{"compound": "Ra4CoO6", "space_group": "R-3c, #167", "method": "r2SCAN", "shear modulus [GPa]": 35, "Young's modulus [GPa]": 91}
{"compound": "ScGaO3", "space_group": "Pnma, #62", "method": "r2SCAN", "energy of formation [eV/atom]": -2.9}
{"compound": "In2Te5(I)", "space_group": "Cc", "method": "r2SCAN+rVV10", "shear modulus [GPa]": 10, "Young's modulus [GPa]": 27}
{"compound": "Na2Sn(SeO4)2", "space_group": "R-3m, #166", "method": "r2SCAN", "density [g/cm³]": 4.29, "energy above competing phases [meV/atom]": 215, "cohesive energy [eV/atom]": 3.75}